Relaxed structures from a DFT study of Sc on Si's site next to interstitial O in SiC (P63mc)

They can include metastable forms and reference structures, such as a clean host or a free molecule. Learned potentials proposed many of the starting structures, and made any amorphous part.

A periodic cell (C200OScSi199, charge +1, net moment 2 μB), relaxed in HSE06:
401
Lattice="15.3642 0 0 -7.6821 13.3058 0 0 0 20.1129" pbc="T T T"
Si 6.148 0.004 0.035
C 3.055 0.005 1.872
C 9.246 0.01 1.863
C 12.3 0.004 1.877
C 15.36 0.003 1.879
C -1.534 2.664 1.883
C 1.535 2.663 1.883
C 4.586 2.685 1.857
C 7.711 2.689 1.855
C 10.762 2.666 1.882
C -3.069 5.324 1.883
C 0 5.323 1.883
C 3.067 5.328 1.878
C 6.146 5.327 1.882
C 9.229 5.332 1.875
C -4.607 7.981 1.878
C -1.536 7.982 1.883
C 1.536 7.979 1.88
C 4.608 7.984 1.883
C 7.682 7.984 1.882
C -3.076 10.629 1.872
C 0.003 10.623 1.863
C 3.073 10.644 1.885
C 6.145 10.645 1.883
C 9.217 10.644 1.885
C 6.151 0.013 2.008
Si 6.15 1.877 2.434
Si -0.002 1.774 2.511
Si 3.065 1.774 2.505
Si 9.232 1.778 2.5
Si 12.299 1.775 2.51
Si -1.534 4.436 2.512
Si 1.534 4.437 2.511
Si 10.762 4.44 2.509
Si 4.6 4.455 2.503
Si 7.695 4.462 2.498
Si -3.072 7.096 2.512
Si 0 7.095 2.512
Si 3.071 7.098 2.509
Si 6.145 7.103 2.51
Si 9.221 7.102 2.506
Si -4.617 9.747 2.515
Si 1.543 9.746 2.515
Si -1.537 9.753 2.511
Si 4.61 9.757 2.512
Si 7.679 9.757 2.512
Si -6.162 12.417 2.514
Si -3.145 12.378 2.517
Si 0.087 12.372 2.496
Si 3.094 12.419 2.509
Si 6.148 12.419 2.509
C 6.156 2.186 4.29
C 0.228 12.282 4.329
C -0.001 1.772 4.405
C 3.074 1.764 4.405
C 9.226 1.773 4.403
C 12.301 1.775 4.405
C -1.534 4.434 4.406
C 1.534 4.432 4.406
C 10.763 4.438 4.405
C 4.593 4.477 4.4
C 7.707 4.495 4.391
C -3.073 7.093 4.406
C 0 7.091 4.406
C 3.076 7.093 4.403
C 6.143 7.103 4.403
C 9.215 7.101 4.398
C -4.637 9.717 4.404
C 1.558 9.715 4.407
C -1.54 9.754 4.406
C 4.611 9.753 4.404
C 7.673 9.753 4.403
C -3.265 12.299 4.367
C -6.194 12.413 4.403
C 3.129 12.417 4.399
C 6.148 12.413 4.399
Sc 6.185 0.083 4.63
Si 12.32 0 5.026
Si -1.531 2.664 5.029
Si 1.528 2.659 5.029
Si 4.551 2.721 5.044
Si 10.776 2.667 5.029
Si 7.763 2.752 5.044
Si -3.064 5.324 5.029
Si -0.002 5.321 5.028
Si 3.054 5.337 5.031
Si 6.146 5.34 5.026
Si 9.246 5.351 5.029
Si -1.537 7.979 5.027
Si 1.542 7.964 5.029
Si 4.607 7.984 5.026
Si 7.679 7.985 5.025
Si 10.747 7.968 5.028
Si -3.112 10.602 5.027
Si 0.027 10.606 5.018
Si 3.079 10.638 5.023
Si 6.143 10.642 5.025
Si 9.205 10.635 5.023
Si -4.665 13.278 5.03
Si 1.606 13.287 5.018
Si 7.662 13.302 5.028
O 6.8 0.476 6.528
C 9.336 0.011 6.914
C 12.328 -0.001 6.913
C 4.617 2.643 6.92
C -1.525 2.664 6.916
C 1.535 2.658 6.917
C 10.785 2.677 6.918
C 7.771 2.776 6.923
C -3.063 5.329 6.917
C 0.004 5.323 6.915
C 3.072 5.32 6.916
C 6.146 5.317 6.912
C 9.242 5.361 6.913
C -1.537 7.983 6.917
C 1.538 7.978 6.916
C 4.605 7.98 6.913
C 7.673 7.979 6.912
C 10.741 7.967 6.915
C -3.136 10.572 6.919
C 3.069 10.645 6.912
C 6.136 10.638 6.912
C 9.194 10.629 6.912
C -0.002 10.652 6.912
C -4.72 13.283 6.919
C 7.653 13.3 6.914
C -1.929 13.085 7.044
Si 0.004 3.553 7.547
Si 12.316 3.56 7.547
Si -1.528 6.211 7.547
Si 4.609 6.21 7.544
Si 7.685 6.213 7.545
Si 0.005 8.862 7.546
Si 3.072 8.87 7.543
Si 6.14 8.867 7.542
Si 9.208 8.86 7.545
Si 4.61 11.53 7.544
Si 7.666 11.526 7.544
Si 1.475 0.882 7.553
Si 4.41 0.898 7.594
Si 10.838 0.899 7.551
Si 13.834 0.89 7.551
Si 7.982 1.062 7.559
Si 3.064 3.554 7.553
Si 6.163 3.551 7.555
Si 9.287 3.624 7.559
Si 1.536 6.208 7.55
Si 10.768 6.22 7.552
Si -3.099 8.828 7.551
Si -1.6 11.363 7.583
Si -4.649 11.506 7.553
Si 1.544 11.54 7.552
C 1.52 0.886 9.443
C 7.686 0.892 9.387
C 10.766 0.893 9.44
C 13.826 0.889 9.441
C 0.001 3.55 9.438
C 3.069 3.549 9.439
C 6.144 3.544 9.439
C 9.232 3.557 9.444
C 12.299 3.552 9.438
C -1.533 6.209 9.438
C 1.537 6.209 9.439
C 4.609 6.207 9.435
C 7.683 6.206 9.436
C 10.758 6.209 9.441
C -3.079 8.858 9.442
C 0 8.867 9.437
C 3.071 8.87 9.435
C 6.143 8.868 9.434
C 9.215 8.866 9.437
C -4.619 11.526 9.444
C 1.532 11.532 9.439
C 4.606 11.533 9.436
C 7.676 11.53 9.437
C 4.571 0.893 9.462
C -1.547 11.498 9.458
Si -1.551 13.297 10.02
Si 12.296 -0.001 10.065
Si -1.533 2.663 10.063
Si 1.531 2.661 10.064
Si 4.6 2.669 10.073
Si 7.686 2.674 10.058
Si 10.768 2.667 10.067
Si -3.068 5.324 10.063
Si 0.001 5.323 10.062
Si 3.072 5.325 10.061
Si 6.145 5.325 10.06
Si 9.222 5.33 10.068
Si -1.537 7.98 10.062
Si 1.538 7.982 10.06
Si 4.608 7.983 10.058
Si 7.678 7.982 10.059
Si 10.749 7.979 10.066
Si -3.091 10.627 10.075
Si 0.003 10.633 10.07
Si 3.073 10.643 10.059
Si 6.141 10.642 10.059
Si 9.208 10.638 10.063
Si -4.638 13.297 10.078
Si 1.548 13.301 10.056
Si 7.672 13.302 10.067
C 6.148 0.002 11.916
C 9.216 0.004 11.936
C 12.291 -0.001 11.947
C -1.535 2.662 11.946
C 1.536 2.661 11.946
C 4.608 2.663 11.95
C 7.684 2.659 11.937
C 10.758 2.663 11.947
C -3.072 5.323 11.946
C 0 5.323 11.945
C 3.073 5.322 11.945
C 6.145 5.321 11.943
C 9.218 5.324 11.948
C -1.537 7.984 11.946
C 1.536 7.984 11.944
C 4.608 7.983 11.942
C 7.679 7.982 11.944
C 10.752 7.983 11.949
C 0 10.643 11.949
C 3.071 10.645 11.943
C 6.143 10.643 11.944
C 9.214 10.642 11.948
C 7.678 13.303 11.949
C -3.079 10.64 11.952
C -4.618 13.302 11.954
Si -0.001 1.773 12.575
Si 3.07 1.774 12.577
Si 6.146 1.772 12.566
Si 9.222 1.776 12.572
Si 12.294 1.774 12.575
Si -1.536 4.436 12.575
Si 1.536 4.436 12.574
Si 4.608 4.437 12.577
Si 7.682 4.436 12.572
Si 10.757 4.438 12.575
Si -3.074 7.097 12.575
Si 0 7.096 12.574
Si 3.072 7.097 12.573
Si 6.144 7.097 12.573
Si 9.216 7.098 12.577
Si -4.615 9.756 12.581
Si -1.538 9.756 12.577
Si 1.537 9.756 12.576
Si 4.607 9.757 12.573
Si 7.678 9.756 12.575
Si -6.152 12.414 12.581
Si -3.073 12.419 12.568
Si -0.002 12.42 12.566
Si 3.072 12.418 12.572
Si 6.143 12.416 12.577
C 0 1.773 14.464
C 3.072 1.774 14.466
C 6.146 1.773 14.459
C 9.219 1.775 14.461
C 12.293 1.774 14.463
C -1.536 4.436 14.464
C 1.536 4.436 14.463
C 4.609 4.435 14.466
C 7.682 4.434 14.462
C 10.755 4.437 14.463
C -3.074 7.097 14.464
C 0 7.097 14.463
C 3.072 7.097 14.462
C 6.145 7.096 14.463
C 9.217 7.098 14.465
C -4.611 9.759 14.469
C -1.537 9.758 14.466
C 1.535 9.759 14.466
C 4.608 9.758 14.463
C 7.68 9.757 14.465
C -6.147 12.418 14.47
C -3.07 12.421 14.46
C -0.002 12.421 14.459
C 3.07 12.42 14.462
C 6.144 12.418 14.465
Si 3.074 0 15.086
Si 6.146 0.001 15.084
Si 9.217 0.002 15.084
Si 12.291 0 15.083
Si 15.363 0 15.086
Si -1.536 2.662 15.084
Si 1.535 2.662 15.084
Si 4.609 2.66 15.084
Si 7.682 2.66 15.083
Si 10.757 2.662 15.081
Si -3.072 5.323 15.084
Si 0 5.323 15.084
Si 3.072 5.324 15.083
Si 6.145 5.323 15.083
Si 9.219 5.324 15.083
Si -4.61 7.984 15.086
Si -1.537 7.983 15.084
Si 1.536 7.984 15.084
Si 4.608 7.984 15.084
Si 7.681 7.984 15.086
Si -3.072 10.646 15.086
Si -0.002 10.647 15.085
Si 3.072 10.645 15.084
Si 6.144 10.644 15.086
Si 9.216 10.644 15.088
C 0 0 16.97
C 3.075 0.001 16.974
C 6.146 0.002 16.972
C 9.217 0.002 16.972
C 12.292 0 16.968
C -1.536 2.662 16.969
C 1.535 2.662 16.967
C 4.61 2.66 16.973
C 7.683 2.66 16.971
C 10.757 2.663 16.965
C -3.072 5.323 16.968
C 0 5.323 16.969
C 3.073 5.324 16.967
C 6.146 5.324 16.968
C 9.219 5.325 16.967
C -4.609 7.985 16.97
C -1.536 7.984 16.968
C 1.537 7.985 16.968
C 4.609 7.985 16.969
C 7.682 7.985 16.97
C -6.147 10.645 16.972
C -3.071 10.648 16.975
C -0.002 10.648 16.974
C 3.073 10.646 16.969
C 6.145 10.645 16.971
Si 1.535 0.889 17.595
Si 4.613 0.885 17.603
Si 7.679 0.886 17.602
Si 10.758 0.89 17.592
Si 13.828 0.889 17.596
Si 0 3.55 17.596
Si 12.293 3.55 17.595
Si 3.07 3.551 17.591
Si 6.146 3.552 17.593
Si 9.223 3.551 17.589
Si -1.536 6.21 17.597
Si 1.536 6.211 17.595
Si 4.609 6.211 17.595
Si 7.683 6.211 17.596
Si 10.757 6.211 17.595
Si -3.072 8.87 17.595
Si 0 8.869 17.594
Si 3.073 8.872 17.597
Si 6.145 8.871 17.598
Si 9.218 8.871 17.598
Si -4.611 11.532 17.599
Si -1.536 11.538 17.606
Si 1.538 11.532 17.596
Si 4.609 11.533 17.597
Si 7.681 11.532 17.599
C 1.534 0.89 19.485
C 4.614 0.886 19.507
C 7.68 0.887 19.506
C 10.761 0.892 19.481
C 13.829 0.89 19.486
C 0 3.55 19.488
C 3.066 3.553 19.48
C 6.147 3.552 19.485
C 9.228 3.554 19.478
C 12.295 3.551 19.487
C -1.535 6.21 19.488
C 1.535 6.211 19.486
C 4.609 6.211 19.488
C 7.684 6.211 19.488
C 10.759 6.212 19.485
C -3.071 8.87 19.485
C 0 8.867 19.482
C 3.072 8.872 19.489
C 6.145 8.871 19.49
C 9.219 8.871 19.49
C -4.61 11.532 19.49
C -1.536 11.541 19.511
C 1.538 11.533 19.488
C 4.609 11.533 19.489
C 7.682 11.533 19.49
Si -0.001 0.002 20.106
Si 3.064 0.001 20.104
Si 9.232 0.004 20.098
Si 12.296 0.002 20.105
Si -1.535 2.663 20.108
Si 1.534 2.663 20.106
Si 4.6 2.672 20.087
Si 7.695 2.674 20.086
Si 10.762 2.665 20.104
Si -3.07 5.324 20.108
Si 0 5.324 20.109
Si 3.07 5.326 20.104
Si 6.146 5.327 20.105
Si 9.225 5.328 20.102
Si -4.607 7.984 20.106
Si -1.536 7.983 20.108
Si 1.536 7.983 20.107
Si 4.609 7.985 20.109
Si 7.682 7.985 20.108
Si -3.076 10.639 20.106
Si 0.004 10.636 20.1
Si 3.074 10.645 20.11
Si 6.145 10.645 20.109
Si 9.217 10.645 20.111

A periodic cell (C200OScSi199, net moment 1 μB), relaxed in HSE06:
401
Lattice="15.3642 0 0 -7.6821 13.3058 0 0 0 20.1129" pbc="T T T"
Si 6.146 0.001 0.045
Si 6.145 5.322 -0.001
Si 4.608 7.983 -0.001
Si 7.681 7.983 -0.001
Si 3.072 10.645 -0.001
Si 6.145 10.645 -0.001
Si 9.217 10.644 0
C 3.053 0.004 1.868
C 9.245 0.01 1.859
C 12.299 0.004 1.877
C 15.36 0.003 1.878
C -1.534 2.664 1.883
C 1.535 2.663 1.883
C 4.592 2.676 1.862
C 7.704 2.68 1.859
C 10.762 2.666 1.881
C -3.07 5.324 1.883
C 0 5.323 1.884
C 3.069 5.325 1.881
C 6.145 5.323 1.886
C 9.226 5.328 1.877
C -1.536 7.982 1.883
C 1.537 7.979 1.881
C 4.608 7.983 1.885
C 7.68 7.982 1.883
C 10.755 7.979 1.878
C -3.079 10.626 1.868
C 0.004 10.623 1.862
C 3.073 10.644 1.886
C 6.144 10.644 1.883
C 9.215 10.643 1.885
C 6.148 0.002 1.981
Si 0 1.774 2.512
Si 3.072 1.773 2.508
Si 9.225 1.778 2.504
Si 12.296 1.776 2.511
Si 6.15 1.858 2.498
Si -1.535 4.437 2.512
Si 1.536 4.436 2.513
Si 4.602 4.443 2.516
Si 7.692 4.449 2.511
Si 10.759 4.439 2.511
Si -3.073 7.097 2.512
Si 0 7.096 2.513
Si 3.07 7.095 2.513
Si 6.144 7.097 2.514
Si 9.219 7.097 2.509
Si -4.617 9.746 2.514
Si 1.539 9.748 2.516
Si -1.538 9.758 2.508
Si 4.608 9.757 2.514
Si 7.678 9.756 2.512
Si -6.16 12.418 2.514
Si -3.138 12.382 2.514
Si 0.075 12.381 2.498
Si 3.089 12.421 2.511
Si 6.147 12.42 2.509
C 6.158 2.056 4.316
C -3.3 12.288 4.349
C 0.25 12.289 4.316
C -0.001 1.775 4.406
C 3.074 1.768 4.405
C 9.229 1.78 4.402
C 12.302 1.778 4.406
C -1.534 4.437 4.406
C 1.534 4.436 4.407
C 10.763 4.443 4.406
C 4.583 4.475 4.409
C 7.715 4.491 4.401
C -3.073 7.096 4.406
C -0.001 7.094 4.407
C 3.071 7.096 4.405
C 6.142 7.1 4.405
C 9.215 7.101 4.399
C -4.643 9.71 4.403
C 1.558 9.715 4.409
C -1.541 9.762 4.405
C 4.61 9.753 4.405
C 7.67 9.751 4.403
C -6.204 12.414 4.403
C 3.137 12.42 4.401
C 6.148 12.414 4.399
Sc 6.17 0.014 4.731
Si 12.322 0.002 5.024
Si 15.342 -0.001 5.026
Si -1.53 2.666 5.027
Si 1.538 2.66 5.025
Si 4.605 2.702 5.009
Si 7.708 2.73 5.007
Si 10.768 2.669 5.025
Si -3.066 5.326 5.027
Si 0 5.323 5.026
Si 3.062 5.337 5.027
Si 6.146 5.328 5.02
Si 9.236 5.348 5.024
Si -1.538 7.986 5.025
Si 1.543 7.968 5.027
Si 4.606 7.982 5.024
Si 7.677 7.981 5.023
Si 10.742 7.965 5.026
Si -3.124 10.605 5.018
Si 0.033 10.621 5.009
Si 3.078 10.642 5.02
Si 6.141 10.642 5.023
Si 9.202 10.636 5.02
Si -4.67 13.282 5.018
Si 1.608 13.295 5.007
O 6.832 0.396 6.608
C 9.351 0.019 6.914
C 12.334 0.001 6.913
C 4.618 2.647 6.912
C -1.524 2.666 6.917
C 1.536 2.659 6.916
C 10.786 2.68 6.918
C 7.764 2.767 6.914
C -3.063 5.331 6.917
C 0.004 5.325 6.915
C 3.071 5.324 6.916
C 6.145 5.316 6.913
C 9.24 5.36 6.913
C -1.538 7.985 6.916
C 1.536 7.981 6.916
C 4.604 7.981 6.913
C 7.672 7.978 6.912
C 10.737 7.963 6.914
C -3.147 10.561 6.916
C 3.067 10.648 6.913
C 6.135 10.639 6.912
C 9.191 10.629 6.912
C -0.009 10.66 6.912
C -4.719 13.284 6.916
C 7.655 13.301 6.914
C -1.942 13.072 7.097
Si 1.478 0.883 7.548
Si 10.845 0.902 7.547
Si 13.837 0.892 7.549
Si 6.163 3.544 7.548
Si 0.006 3.554 7.544
Si 3.072 3.554 7.542
Si 9.276 3.619 7.548
Si 12.315 3.562 7.544
Si -1.528 6.212 7.544
Si 1.537 6.21 7.547
Si 4.609 6.208 7.541
Si 7.683 6.209 7.541
Si 10.764 6.216 7.549
Si -3.105 8.822 7.548
Si 0.004 8.868 7.542
Si 3.071 8.872 7.541
Si 6.139 8.867 7.54
Si 9.206 8.859 7.542
Si -4.651 11.508 7.549
Si 1.542 11.549 7.548
Si 4.609 11.533 7.541
Si 7.665 11.527 7.542
Si 4.407 0.911 7.593
Si 7.997 1.069 7.571
Si -1.617 11.345 7.593
C 1.52 0.887 9.442
C 7.693 0.894 9.399
C 10.769 0.895 9.44
C 13.828 0.891 9.442
C 6.145 3.544 9.439
C 0.002 3.551 9.437
C 3.07 3.55 9.436
C 9.232 3.557 9.44
C 12.3 3.553 9.438
C -1.533 6.21 9.437
C 1.537 6.21 9.439
C 4.609 6.208 9.434
C 7.682 6.206 9.436
C 10.758 6.208 9.442
C -3.081 8.857 9.442
C 0 8.867 9.436
C 3.071 8.871 9.434
C 6.143 8.869 9.434
C 9.214 8.866 9.437
C -4.619 11.526 9.444
C 1.532 11.533 9.44
C 4.606 11.534 9.436
C 7.675 11.53 9.437
C 4.569 0.897 9.466
C -1.549 11.492 9.466
Si -1.549 13.299 10.019
Si 12.297 0 10.064
Si -1.532 2.664 10.061
Si 1.533 2.662 10.06
Si 4.6 2.671 10.071
Si 7.687 2.675 10.059
Si 10.767 2.668 10.063
Si -3.069 5.325 10.061
Si 0.001 5.323 10.059
Si 3.072 5.324 10.058
Si 6.145 5.323 10.057
Si 9.221 5.328 10.064
Si -1.538 7.98 10.06
Si 1.537 7.982 10.058
Si 4.608 7.983 10.056
Si 7.678 7.981 10.057
Si 10.748 7.978 10.065
Si -3.094 10.625 10.077
Si 0.004 10.632 10.071
Si 3.073 10.644 10.057
Si 6.141 10.642 10.057
Si 9.208 10.639 10.061
Si -4.637 13.298 10.077
Si 1.55 13.303 10.059
Si 7.674 13.303 10.065
C 6.148 0.002 11.916
C 9.219 0.003 11.94
C 12.292 -0.001 11.947
C -1.535 2.662 11.945
C 1.536 2.661 11.945
C 7.685 2.66 11.94
C 10.758 2.663 11.946
C -3.072 5.324 11.945
C 0 5.323 11.944
C 3.073 5.322 11.944
C 6.145 5.321 11.943
C 9.218 5.324 11.947
C -1.537 7.984 11.945
C 1.536 7.984 11.944
C 4.607 7.983 11.942
C 7.679 7.982 11.943
C 10.751 7.983 11.949
C 3.071 10.645 11.943
C 6.142 10.643 11.943
C 9.213 10.642 11.947
C 7.679 13.303 11.949
C 4.608 2.664 11.951
C -3.081 10.64 11.954
C 0.001 10.643 11.951
C -4.618 13.302 11.954
Si -0.001 1.773 12.574
Si 3.07 1.774 12.577
Si 6.146 1.773 12.567
Si 9.222 1.776 12.572
Si 12.294 1.775 12.574
Si -1.536 4.436 12.574
Si 1.536 4.436 12.573
Si 4.608 4.437 12.577
Si 7.682 4.436 12.573
Si 10.756 4.438 12.574
Si -3.074 7.097 12.574
Si 0 7.096 12.573
Si 3.072 7.096 12.572
Si 6.143 7.096 12.572
Si 9.215 7.097 12.576
Si -4.617 9.755 12.581
Si -1.538 9.756 12.577
Si 1.537 9.756 12.577
Si 4.607 9.756 12.572
Si 7.677 9.755 12.574
Si -6.152 12.414 12.581
Si -3.073 12.419 12.568
Si -0.002 12.42 12.566
Si 3.073 12.418 12.573
Si 6.144 12.416 12.576
C 0 1.773 14.464
C 3.072 1.774 14.465
C 6.146 1.772 14.459
C 9.219 1.775 14.462
C 12.292 1.774 14.463
C -1.536 4.436 14.464
C 1.536 4.435 14.463
C 4.609 4.435 14.466
C 7.681 4.434 14.463
C 10.755 4.437 14.463
C -3.074 7.097 14.464
C 0 7.097 14.463
C 3.072 7.096 14.462
C 6.144 7.096 14.463
C 9.216 7.097 14.465
C -4.612 9.758 14.469
C -1.537 9.758 14.465
C 1.536 9.758 14.466
C 4.608 9.757 14.463
C 7.68 9.757 14.465
C -6.147 12.417 14.469
C -3.071 12.42 14.46
C -0.002 12.421 14.459
C 3.071 12.419 14.463
C 6.145 12.417 14.465
Si 3.074 0 15.087
Si 6.146 0 15.086
Si 9.217 0.001 15.085
Si 12.291 0 15.084
Si 15.363 -0.001 15.087
Si -1.536 2.662 15.085
Si 1.535 2.662 15.084
Si 4.609 2.659 15.086
Si 7.682 2.659 15.085
Si 10.756 2.662 15.083
Si -3.073 5.323 15.085
Si 0 5.323 15.085
Si 3.072 5.323 15.085
Si 6.145 5.322 15.085
Si 9.218 5.323 15.084
Si -1.537 7.983 15.084
Si 1.536 7.983 15.085
Si 4.608 7.983 15.085
Si 7.68 7.983 15.087
Si 10.753 7.983 15.087
Si -3.073 10.646 15.087
Si -0.002 10.646 15.086
Si 3.072 10.645 15.085
Si 6.144 10.644 15.086
Si 9.216 10.643 15.089
C -0.001 0 16.969
C 3.075 0 16.973
C 6.146 0 16.971
C 9.217 0.001 16.971
C 12.292 0 16.967
C -1.536 2.662 16.968
C 1.535 2.662 16.967
C 4.61 2.659 16.972
C 7.682 2.659 16.971
C 10.757 2.663 16.965
C -3.072 5.323 16.968
C 0 5.323 16.969
C 3.073 5.323 16.968
C 6.146 5.323 16.969
C 9.218 5.323 16.967
C -4.61 7.983 16.969
C -1.537 7.983 16.967
C 1.537 7.983 16.968
C 4.609 7.983 16.97
C 7.681 7.983 16.971
C -3.072 10.647 16.973
C -0.002 10.647 16.972
C 3.073 10.645 16.969
C 6.145 10.644 16.971
C 9.217 10.644 16.972
Si 1.535 0.888 17.596
Si 4.613 0.885 17.607
Si 7.678 0.885 17.606
Si 10.757 0.889 17.594
Si 13.828 0.888 17.597
Si 0 3.549 17.598
Si 3.071 3.549 17.595
Si 6.146 3.549 17.598
Si 9.221 3.549 17.594
Si 12.292 3.549 17.597
Si -1.536 6.21 17.598
Si 1.536 6.21 17.598
Si 4.609 6.209 17.599
Si 7.682 6.209 17.599
Si 10.756 6.209 17.597
Si -3.073 8.869 17.596
Si -0.001 8.869 17.595
Si 3.072 8.871 17.599
Si 6.145 8.87 17.6
Si 9.218 8.87 17.6
Si -4.611 11.531 17.6
Si -1.537 11.537 17.607
Si 1.537 11.532 17.598
Si 4.609 11.532 17.599
Si 7.681 11.532 17.6
C 1.533 0.89 19.483
C 4.614 0.884 19.504
C 7.678 0.885 19.503
C 10.761 0.892 19.48
C 13.829 0.89 19.486
C 0 3.55 19.488
C 6.146 3.55 19.486
C 3.068 3.551 19.481
C 9.226 3.552 19.48
C 12.294 3.55 19.487
C -1.535 6.209 19.488
C 1.536 6.209 19.487
C 4.609 6.209 19.49
C 7.682 6.209 19.49
C 10.757 6.209 19.486
C -3.072 8.867 19.483
C 0 8.866 19.481
C 3.072 8.871 19.49
C 6.145 8.87 19.49
C 9.218 8.87 19.49
C -4.611 11.531 19.489
C -1.537 11.537 19.504
C 1.538 11.532 19.486
C 4.609 11.533 19.49
C 7.681 11.532 19.49
Si -0.001 0.002 20.108
Si 3.066 0.002 20.106
Si 9.229 0.004 20.101
Si 12.294 0.003 20.107
Si -1.535 2.663 20.11
Si 1.535 2.662 20.109
Si 4.603 2.667 20.103
Si 7.691 2.669 20.101
Si 10.759 2.664 20.107
Si -3.071 5.323 20.11
Si 0 5.323 20.111
Si 3.071 5.323 20.109
Si 9.222 5.324 20.107
Si -4.608 7.982 20.108
Si -1.536 7.982 20.109
Si 1.536 7.982 20.109
Si -3.075 10.638 20.106
Si 0.002 10.636 20.103
